| compound | case | theory | remark | result |
|---|---|---|---|---|
| transition state of the gas-phase reaction Ti(N(CH3)2)4 + Si(OH)(NH2)3 → Ti(OSi(NH2)3)(N(CH3)2)3 + HN(CH3)2 | singlet path; second reactant: a molecular model of a silanol on nitride; surface modeled: silicon nitride | ωB97X-D3(BJ) | - | H-N distance (forming bond) 1.52 Å; H-N Mayer bond order (forming bond) 0.19 |
| a-SiO₂ (4.1 OH/nm²) | C atom (in a molecule with no bond to the surface; bonded to H, 2 C and Ru; one of 10 alike) of intact adsorbed RuCp2, adsorbate coverage of 0.69 per nm² | PBEsol ΔSCF on r2SCAN+rVV10 geometries | its lab check passed, but had no case like this; one small patch, and a learned potential made the glass; the surface is metastable, as it has a lower form | core-level C 1s binding energy (from the vacuum level of the adsorbate-free surface, calibrated to one measured line) 290.38 eV |